[DFT (r2SCAN)] tetragonal MnGa₃ (P4₂/mnm, no. 136): formation energy = -0.1 eV/atom
[DFT (r2SCAN)] tetragonal HfTiCu (P4/nmm, no. 129): volume = 17 Å³/atom
[DFT (r2SCAN)] rhombohedral Mg₃Rh₃Sn (R3m, no. 160): magnetic moment = 0.0 μB/atom
[derived from the Bethe-Salpeter equation (on r²SCAN's bands, from G0W0's gap), with any spin-orbit correction] monoclinic Na₂Ti₆O₁₃ (C2/m, no. 12): photon energy of the first bright exciton, with its try's spin-orbit shift = 4.01 eV